Simulation summary

Within DFT (PBEsol), HfO2:Sn (Pca2₁, Sn on 6.25% of cation sites) (fully relaxed Hf30Sn2O64 supercell, one special quasi-random structure) is found to have a ⟨ε^S⟩, static relative permittivity of 22.2, a static dielectric constant along the long a axis at fixed strain of 19.6, a static dielectric constant along b at fixed strain of 24.3 and a static k value along the polar c axis at fixed strain of 22.7.

Within rev-vdW-DF2, the reaction 1/2 [IrCl3]2(g) + 3/2 HCHO(g) → Ir(s) + 3/2 CO(g) + 3 HCl(g) (remark: this method missed its lab check, putting depositions too far uphill) is found to have an electronic contribution to the reaction energy of -1.29 eV, a Gibbs free energy of reaction at 200 °C and 1 bar partial pressure of each gas of -3.13 eV, a Gibbs free energy of reaction at 300 °C and 1 bar partial pressure of each gas of -3.46 eV and a Gibbs free energy of reaction at 400 °C and 1 bar partial pressure of each gas of -3.79 eV.

An O atom (bonded to 2 In and 1 Zn; 3.03 Å from the defect) at interstitial H (charge -1; as H on metal; nearest metals Zn at 1.7 Å, Zn at 1.7 Å, In at 2.6 Å, Ga at 3.3 Å and Zn at 3.3 Å) in a-InGaZnO4 was studied in HSE06 on r2SCAN geometries (remark: such values missed their lab check; a learned potential made the glass; usually not the lowest form at this charge), where its ¹⁷O quadrupolar coupling constant C_Q equals 5.57 MHz.

the gas-phase dissociative ionization e⁻ + MgCl(OEt) → Mg(OEt) + Cl⁺ + 2 e⁻ was studied in ωB97M-V//ωB97X-D3(BJ) (remark: not checked against measurements), where its minimum energy thermochemically required for the reaction at 0 K equals 17.86 eV.

Within hybrid DFT (HSE06), an O atom (bonded to 2 Si at 1.61 to 1.68 Å with an angle of 134°; 3.3 Å from the defect's centre; 0.8 Å into the amorphous SiO2 from the interface) at a Si dangling bond (backed by three Si) (charge -1; 0.6 Å into the Si from the interface) in a stack of Si(001)–SiO2 interface model 3 (remark: one small model of the interface) is found to have an IAO partial charge on O in the ground state of -0.90 e.

the first transition state in the aqueous cleavage of the Si-Si bond of Si(OSiH3)3-SiH3 (a cluster model of silicon under its native oxide) by HF2⁻ (3 further explicit waters, etchant at 1 mol/L, associative path; at this point: Si-F forms) was studied in ωB97M-V/SMD//B3LYP-D4, where its Wiberg bond order between the central Si and the leaving Si equals 0.90, its IAO charge on the central Si atom equals 1.50 e, its net atomic charge of the leaving Si from IAO population analysis equals 0.33 e and its WBI of the forming Si–F bond equals 0.20.

Within r2SCAN+rVV10, the band of the torsion of OH bonded to Si (the higher in wavenumber of 2 such; one mode per cell) at the reacting site after the step O-H* + SiPh(OMe)3 → O-SiPh(OMe)2* + MeOH on α-cristobalite SiO2(101) with 4.9 single silanols per nm² (1.6 nm² cell) (remark: such values missed their lab check in r2SCAN+rVV10; the product may have lower forms) is found to have a vibrational frequency in the harmonic approximation of 829 cm⁻¹.

Within r2SCAN-D4//ωB97X-D3(BJ), the gas-phase dissociative ionization e⁻ + SiH3(NCO) → SiH2(NCO)⁺ + H + 2 e⁻ (remark: not checked against measurements) is found to have a minimum energy thermochemically required for the reaction at 0 K of 11.44 eV.

Within HSE06 on r2SCAN geometries, Ge_Al at the PSF on the (11-20) plane in aluminum nitride (#186) (fault vector 1/2[1-101], defect charge q = +1) (remark: not checked against measurements) is found to have an E_seg at the site nearest the fault plane, negative for binding of 0.068 eV and a ΔE_seg (most favorable site near the fault, negative = segregation favored) of -0.080 eV.

Pt(CH3)(CO)2 adsorbed at the (011) face of PtSi with Si termination (axis convention b < a < c) was studied in rev-vdW-DF2 (remark: this method missed its lab check), where its formation energy taking Pt(s), CH4(g), H2O(g) and H2(g) as the reference states equals 4.08 eV.

Within ωB97M-V//PBE0-D3(BJ), the gas-phase reaction BCl2(OH) → BCl2 + OH (remark: not checked against measurements) is found to have a bond-breaking enthalpy at 298 K of 621.6 kJ/mol, a Gibbs free energy of reaction at 298 K and 1 bar of 574 kJ/mol, a Gibbs free energy of reaction at 500 K and 1 bar of 542 kJ/mol and a Gibbs free energy of reaction at 700 K and 1 bar of 510 kJ/mol.

Within scalar-relativistic CCSD(T), a free pair of neutral tin and barium atoms (lowest-energy electronic solution found, head-on encounter, energy as ECM) (remark: not checked against measurements) is found to have a classical turning point at 1000 eV of 0.745 Å and a classical turning point at 3000 eV of 0.535 Å.

Within B2GP-PLYP-D3(BJ)//ωB97X-D3(BJ), gaseous Ru(iPrCp)⁻ (triplet, anion of: (isopropylcyclopentadienyl)ruthenium) (remark: the singlet is spin-contaminated, so the true gap is probably about twice this; a ground state's spin is unsure) is found to have a relative electronic energy of the singlet (triplet = 0) of 0.26 eV.

an isolated pair of neutral Tc and Pb atoms (lowest electronic state found, the interaction energy over the bare nuclei's repulsion) was studied in scalar-relativistic r2SCAN (remark: not checked against measurements), where its Coulomb screening function at an internuclear distance of 0.9 Å equals 0.00826 and its Coulomb screening function at an internuclear distance of 1 Å equals 0.00581.

Within ωB97M-V/SMD//B3LYP-D4, the aqueous cleavage of the Ti-N bond of Ti(OOH)(OH)2-NHTi(OH)3 (a cluster model of titanium nitride in peroxide) by HF (microsolvated by 3 extra waters, 1 mol/L etchant, metal binds the entering ligand first) (remark: this method missed its lab check; the metal has fewer neighbors than in many solids, so may react far more easily than its film; the metal may hold too few waters; ωB97M-V's barriers on metals are below measured ones; forms with a further bridge, which can be much lower, were left out) is found to have an in vacuo electronic energy contribution to the free energy of activation at 25 °C of 53.6 kJ/mol, a continuum solvation component of the Gibbs free energy barrier at 25 °C of -14.2 kJ/mol, a zero-point energy contribution to the Gibbs free energy of activation at 25 °C of -6.6 kJ/mol, a thermal enthalpy term in the activation free energy at 25 °C of -0.1 kJ/mol and an entropy term (-TΔS) of the free energy barrier at 25 °C of 0.6 kJ/mol.

Within PBE0-D3(BJ)//ωB97X-D3(BJ), the gas-phase reaction Si(CH3)3(OCH3) + cyclo[OSiH2OSiH2OSiH2] → Si(CH3)3(OSiH2OSiH2OSiH2OCH3) (second reactant: a molecular model of a siloxane ring of three Si; surface modeled: silica) (remark: not checked against measurements) is found to have an enthalpy change of the reaction at 298 K of -45.3 kJ/mol.